{"formula": "an NbOI2-type monolayer of NbOI2", "case": "at -1% biaxial strain, uniform polarization reversal at fixed lattice", "xc": "HSE06 on r²SCAN+rVV10 geometries", "remark": "not checked against measurements; not at this method's own saddle", "ferroelectric switching barrier [meV per 8-atom cell]": 6.10}